First-principles data

We ran r2SCAN+rVV10 on Ba3Ge2N2 [P21/m, #11] and found that its bulk modulus K is 47 GPa. When Ho3Rh3Ga8 [Immm, #71] is calculated with DFT-r2SCAN, the E_f is -0.78 eV per atom. When SrYScTe4 [P2/m, #10] is calculated with DFT-r2SCAN, the theoretical Kane energy at the minimum direct band gap is 0.02 eV. We ran r2SCAN+rVV10 on the (102) stannite CuZn2GaS4 surface and found that its γ_surf is 0.74 J/m^2. We ran G₀W₀@r2SCAN on NbBe2 [P63/mmc] and found that its inelastic lifetime τ of 2 eV electrons in the G0W0 approximation is 7.5 fs, its λ_IMFP of electrons at an energy of 2 eV (G0W0) is 4.9 nm, its λ_IMFP of electrons at an energy of 5 eV (G0W0) is 0.8 nm, its τh at 2 eV (G₀W₀) is 3.0 fs and its inelastic scattering length of holes at 2 eV in the G0W0 approximation is 1.0 nm. When MgSb2O6 [P-31m, #162] is calculated with r2SCAN, without spin-orbit coupling, over all directions, the conduction-band effective mass is 0.34 m_e. We ran r2SCAN+U on MgCoZr(PO4)3 [R3c, #161] and found that its bulk modulus K is 114 GPa. When RuSn4 [Ccce, #68] is calculated with DFT-PBEsol, the net magnetic moment μ is 0.00 μ_B/atom. We ran DFT-r2SCAN on the (010) Tb2Co3Ge5 surface [Ibam, #72] and found that its work function Φ is 4.07 eV. We ran DFT-r2SCAN on the (0001) surface of AlB2 [P6/mmm] and found that its work function Φ is 4.85 eV. We ran DFT-r2SCAN on the (10-1) MgHf5N6 surface [C2/m, #12] and found that its work function Φ is 1.83 eV. When the (110) ordered AlSb0.75As0.25 surface [P-43m, #215] is calculated with r2SCAN+rVV10, the γ_surf is 0.78 J/m^2.